Simulation summary

With HSE06 + one-dimensional multiphonon theory, we obtain for Mo_{Hf} in monoclinic HfO2 in P21/c (net spin 2 μB at charge -2 and 1 μB at charge -3) (remark: one charge is never the lowest (negative U); the carrier changes its orbital on the way; from an extrapolated curve; such values missed their lab check badly, and real capture can be far faster) a σn (direct multiphonon, 300 K, q = -2) of 1.3e-22 cm², a σn (direct multiphonon, 450 K, q = -2) of 1.2e-20 cm², a direct multiphonon electron capture coefficient at 300 K for the defect in charge state -2 of 1.2e-15 cm³/s and an activation energy of the electron capture cross-section near 300 K, charge state -2 of 0.33 eV.

With HSE06 + one-dimensional multiphonon theory, we obtain for S_{Si} in 4H-SiC (on the quasi-cubic site of Si, net spin 1 μB at charge +1 and 0 μB at charge 0) (remark: the same atoms are lower as another defect; other routes probably dominate; such values missed their lab check badly, and real capture can be far faster) a σn (direct multiphonon, 300 K, q = +1) of 3.1e-16 cm², a σn (direct multiphonon, 150 K, q = +1) of 4.7e-16 cm², a σn (direct multiphonon, 450 K, q = +1) of 3e-16 cm², a direct multiphonon electron capture coefficient at 300 K for the defect in charge state +1 of 6e-09 cm³/s, an activation energy of the electron capture cross-section near 300 K, charge state +1 of -0.01 eV and a direct NMP hole capture cross section, 300 K, charge state 0 of 1.3e-24 cm².

Calculations on W_{Ga} in GaN (net spin 1 μB at charge +2 and 2 μB at charge +1) with r²SCAN + one-dimensional multiphonon theory with HSE06 coupling (remark: other routes probably dominate; such values missed their lab check badly, and real capture can be far faster) yield a σn (direct multiphonon, 300 K, q = +2) of 9.1e-16 cm².